{"formula": "GeSe", "case": "sheet, -1.5% biaxial strain in its plane", "xc": "DFT (LDA)", "remark": "without LO-TO splitting", "top zone-centre optical mode [1/cm]": 232}
{"formula": "Sc2SeTe2", "case": "sheet", "xc": "DFT (PBEsol)", "remark": "without LO-TO splitting", "top zone-centre optical mode [1/cm]": 264}
{"formula": "K₃HI₂", "sg": "P4/mmm", "xc": "DFT (PBE)", "calculated energy gap [eV]": 3.53}
{"formula": "ThSbTe", "sg": "P4/nmm", "case": "+1.5% biaxial strain in the (001) plane, other dimensions held", "xc": "DFT (r2SCAN)", "mean nearest-neighbor separation [angstrom]": 3.278, "shortest Te nearest-neighbour distance [angstrom]": 3.346, "distance from tellurium to the furthest atom in its first coordination sphere [angstrom]": 3.382}
{"formula": "Hf₂ZrNbO₈", "sg": "Pmm2", "xc": "AM05", "remark": "doubtful", "density of states within about 0.4 eV of the Fermi energy [states/eV per atom]": 0.253}
{"formula": "Bi2Se3", "sg": "Pnma", "case": "+2% biaxial strain in the (100) plane, other dimensions held", "experiment": "unstrained Bi2Se3 (R-3m): hole mass = 0.12 m_e", "xc": "PBE+D3(BJ)", "remark": "doubtful", "harmonic mean of the directional hole effective masses [m_e]": 0.378}
{"formula": "TiN", "experiment": "bulk modulus = 318 GPa (rock-salt)", "xc": "DFT (PBE)", "B_0 [GPa]": 279}
{"formula": "InOBr", "sg": "Pmmn", "case": "+1.5% axial strain in the [010] direction", "xc": "PBE+D3(BJ)", "distance from indium to the furthest atom in its first coordination sphere [angstrom]": 2.257, "mean strain normal to the load axis [%]": -0.457}